Computed values

formula; space group; case; method; remark; surface energy [J/m²]
Ba2HfOS3; Immm; (010) surface, 5.0 Å film; r2SCAN+D3(BJ); -; 0.71
marcasite FeS2; -; (100)-oriented surface, t_film = 6.6 Å; optB88-vdW; doubtful: it includes the strain energy of another functional's geometry; 2.12
C40 VSi2; -; (11-20)-oriented surface, t_film = 9.8 Å; PET-MAD-S 1.6 (machine-learned potential); -; 2.42
Mg2Au2Ag3; C2/m; (100)-oriented surface, t_film = 8.8 Å; PBEsol; -; 1.21
AgCu6; R-3; (11-20)-oriented surface, t_film = 6.8 Å; PBEsol; -; 1.73
perovskite SrHfS3; -; (100)-oriented surface, t_film = 10.6 Å; PBEsol; -; 0.67
RuPd5GeSi2; Amm2; (110) surface, 6.9 Å film; PBEsol; -; 1.75
HfTi2SiC4; P3m1; (11-20)-oriented surface, t_film = 6.7 Å; HSE06; -; 1.88
Ag3Cu; P4/nmm; (100)-oriented surface, t_film = 4.3 Å; MACE-MPA-0 (machine-learned potential); -; 0.96
Y5Sc4Rh4; I4/m; (101)-oriented surface, t_film = 11.8 Å; r²SCAN; -; 1.14
CaLa2ZrO6; P21/c; (010) surface, 9.0 Å film; SG4; doubtful: it includes the strain energy of another functional's geometry; 0.97
UMoC2; Pnma; (001)-oriented surface, t_film = 5.5 Å; r2SCAN+SOC; doubtful: it includes the strain energy of another functional's geometry; 3.12
Ag3AsS4; Pmn21; (100) surface, 11.6 Å film; r2SCAN+D3(BJ)-ATM; -; 0.44
Pd6Au5Al; Immm; (001)-oriented surface, t_film = 18.7 Å; MACE-MPA-0 (machine-learned potential); -; 1.07
BaMgAuGa2; Imm2; (100)-oriented surface, t_film = 8.9 Å; r2SCAN+SOC; -; 0.89
Mn3Sn; P63/mmc; (10-10) surface, 4.6 Å film; LDA; doubtful: it includes the strain energy of another functional's geometry; 1.77
PtAu5Cu6; Immm; (001) surface, 5.9 Å film; PBEsol; -; 1.49
TiNb2Mo3; Cmm2; (100) surface, 9.5 Å film; PET-MAD-S 1.6 (machine-learned potential); -; 2.83
MnPt6Zn5; Cmmm; (010) surface, 6.0 Å film; r²SCAN; not the ground state; 1.72
ZrNb2Mo2; Cmcm; (001)-oriented surface, t_film = 9.3 Å; HSE06; doubtful: it includes the strain energy of another functional's geometry; 2.33
KCrS2; P-3m1; (11-20)-oriented surface, t_film = 3.6 Å; PET-OMat-S (machine-learned potential); -; 0.33
Ti3VO8; Immm; (010)-oriented surface, t_film = 9.7 Å; HSE06; doubtful: it includes the strain energy of another functional's geometry; 0.78
CaCu4Zn4; I4/m; (101) surface, 7.6 Å film; vdW-DF-cx; doubtful: it includes the strain energy of another functional's geometry; 1.59
SrAu2Al2; I4/mmm; (100)-oriented surface, t_film = 8.6 Å; r2SCAN+SOC; -; 1.10
AuInTe2; P2_1; (100)-oriented surface, t_film = 20.5 Å; PET-MAD-S 1.6+D3(BJ) (machine-learned potential); -; 0.24
Pt5Cu4; I4/mmm; (110)-oriented surface, t_film = 11.4 Å; r²SCAN; -; 1.89
AuCu2Zn; Pmm2; (110)-oriented surface, t_film = 10.8 Å; vdW-DF-C09; doubtful: it includes the strain energy of another functional's geometry; 1.75
Mg7Zn2Al2; C2/m; (100)-oriented surface, t_film = 10.6 Å; PBEsol; -; 0.88
Cd3Hg2Se5; R3m; (11-20)-oriented surface, t_film = 8.6 Å; r²SCAN; -; 0.28
Ba2Rh; P42/mnm; (101) surface, 7.7 Å film; LDA; doubtful: it includes the strain energy of another functional's geometry; 0.53
MgTiNi; P4/nmm; (100) surface, 4.5 Å film; EAM (force field); -; 1.13
MgIrP; P2_1/c; (010)-oriented surface, t_film = 7.7 Å; LDA; doubtful: it includes the strain energy of another functional's geometry; 1.77